Simulation summary

Crystal & Space group & Method & Remark & Energy of mixing ΔE$_{mix}$ (reference states: V$_2$MoCr and V$_2$MoMn, both in space group P4/mmm) [meV atom⁻¹] \\
\hline
V$_6$Mo$_3$MnCr$_2$ & No. 65 & AM05 & doubtful: it includes the strain energy of another functional's geometry & -6.391 \\